At the rVV10 level, MgSnS2 (P4/nmm) (at 4 GPa) shows a calculated energy gap of 0.41 eV.
At the GGA-PBEsol level, chalcopyrite CuBS2 ((001)-plane biaxial strain: +1.2%) shows a strain along the (001) plane normal of -1.313 %.
According to GGA-PBEsol, Sc3In2N5 (C2/m) ([001] axis strained uniaxially by +1%) (remark: doubtful: the differences between the cells may be largely numerical noise or rounding) has a hole effective mass (harmonic mean over directions) of 0.490 m0.
According to GGA-PBE, GaScO3 (R3c) ([11-20] axis strained uniaxially by +0.8%) has an electron effective mass m* of 0.47 m0.
At the GGA-PBEsol level, Sc2B2SbP3 (Fmm2) shows a crystallographic density Dx of 3.732 g/cc, a ⟨dNN⟩ of 2.151 Å, an a of 6.396 Å, a unit cell dimension b of 7.040 Å, a c-axis lattice parameter of 12.90 Å and an average Sc-site bond length (4 nearest neighbors) of 2.663 Å.
According to GGA-PBE, HfNi12Ga3 (P4/mmm) ((001)-plane biaxial strain: -1%) (remark: doubtful) has a near-Fermi-level density of states (DOS, window half-width ≈ 0.4 eV) of 0.766 states/eV per atom and a spin polarization ratio near the Fermi energy of -2.01 %.
At the PBE+rVV10L level, a two-dimensional structure of Mo2SSe3 (in-plane strain: +0.75%, biaxial) (remark: doubtful) shows an ionization potential of 5.35 eV.
At the PET-OMat-S (machine-learned potential) level, Co3Mn (Pm-3m) shows a mean atomic volume of 10.3 Å³ per atom.
At the GGA-PBEsol level, Fe3PdN (Pm-3m) ((001)-plane biaxial strain: -1.5%) shows a magnetization M of 1.55 μ_B/atom.
According to PBE+D3, Pb3Si3N8 (R3) has a mean atomic volume of 13.3 Å³ per atom.
At the revTPSS level, Mo3O (P-31c) shows a near-Fermi-level density of states (DOS, window half-width ≈ 0.4 eV) of 0.788 states/eV per atom.
At the MACE-MPA-0 (machine-learned potential) level, ZrWSn2S8 (C2/m) ([010], [001] shear strain component = +3.38%) shows a strain-induced change in total energy of 1.120 meV/atom and a shear stress of 0.461 GPa.
According to r²SCAN, Re2S3Te (P3m1) has a magnetization M of 0.16 μ_B/atom.
According to PET-OMat-S+D3(BJ) (machine-learned potential), YInN2 (I41/amd) has a lowest zone-centre optic mode frequency (negative when imaginary) of 123.9 cm^-1.
According to GGA-PBEsol, a two-dimensional structure of Ge2MoCrTe6 (in-plane strain: +1%, biaxial) has a largest on-site spin moment of 3.255 Bohr magnetons.
According to r²SCAN, Mn2Fe3Ni7 (Fmmm) ((001)-plane biaxial strain: +1%) has a near-Fermi-level density of states (DOS, window half-width ≈ 0.4 eV) of 0.648 states/eV per atom, a spin polarization ratio near the Fermi energy of -52.60 % and a largest on-site spin moment of 3.404 Bohr magnetons.
At the EAM (force field) level, TiW3 (C2/m) ([010] axis strained uniaxially by +1%) shows a strain-induced change in total energy of 1.674 meV/atom and an applied uniaxial stress (σ > 0 for tension) of 3.297 GPa.
According to GGA-PBEsol, Mg2CdCaSe4 (Cm) ((001)-plane biaxial strain: +2%) has an electron effective mass m* of 0.18 m0.
At the GGA-PBEsol level, Lu2ScAlO6 (I4/m) shows an a of 5.354 Å, a c-axis lattice parameter of 7.583 Å, a crystallographic density Dx of 7.913 g/cc and a ⟨dNN⟩ of 1.967 Å.
According to PBE+U, CdFeF5 (P21/c) has an a of 5.558 Å, a unit cell dimension b of 10.21 Å, a c-axis lattice parameter of 7.682 Å and a cell angle beta (conventional cell) of 109.8 degrees.
At the GGA-PBEsol level, a two-dimensional structure of In3GaS4 (in-plane strain: +0.5%, biaxial) shows a calculated minimum vertical band gap of 1.975 eV.
At the GGA-PBEsol level, HfReS2Te2 (Imm2) ((001)-plane biaxial strain: +2%) shows a near-Fermi-level density of states (DOS, window half-width ≈ 0.4 eV) of 0.494 states/eV per atom.
According to GGA-PBEsol, Mn2RuNbO6 (R3) (remark: not the ground state) has an E_form of -1.70 eV/atom.
At the GGA-PBEsol level, LiNbO3 (Cmcm) (remark: doubtful: it includes the strain energy of another functional's geometry) shows a ΔE relative to R3c of 140.1 meV/atom.
According to GGA-PBE, GaAlBN3 (P3m1) has an electron effective mass m* of 0.41 m0.
At the DFT-LDA level, Pb2NbTiO6 (P4mm) (remark: doubtful) shows a mean atomic volume of 12.4 Å³ per atom.
At the GGA-PBE level, CdZnO2 (R3m) ((0001)-plane biaxial strain: -1%) shows a calculated energy gap of 0.00 eV.
At the GGA-PBE level, InScO3 (P63/mmc) ((0001)-plane biaxial strain: -0.5%) shows a calculated minimum vertical band gap of 2.510 eV.
At the GGA-PBE level, In5GaP2Sb4 (Cm) ((001) in-plane biaxial strain of +2%, no out-of-plane cell relaxation) shows a ⟨dNN⟩ of 2.689 Å, a shortest center-to-vertex distance in the In coordination polyhedron of 2.599 Å and a largest In–ligand distance in the first coordination shell of 2.943 Å.
At the GGA-PBEsol level, antifluorite magnesium plumbide shows a lowest zone-centre optic mode frequency (negative when imaginary) of 173.1 cm^-1.
According to GGA-PBEsol, Cs2PdF6 (Fm-3m) ([111] axis strained uniaxially by +2%) has a calculated energy gap of 2.26 eV.
At the GGA-PBE level, CrVO4 (chromium orthovanadate) (P-421m) ((100)-plane biaxial strain: -1.2%) shows a magnetization M of 0.50 μ_B/atom.